1. (13-1) AgHgBr₃ surface (C2/m, monoclinic): r²SCAN+D4 (remark: perhaps lowered by a distortion) surface energy per unit area 0.19 J/m^2
2. (11-1) BiInO₄ surface (P2₁/c, monoclinic): DFT-r2SCAN surface energy per unit area 0.98 J/m^2